BEEF-vdW predicts that Sb substituting for Cu in SrCuO2 (Cmcm) (1 in 8) (remark: doubtful: it includes the strain energy of another functional's geometry) has a substitution energy of -0.4 eV.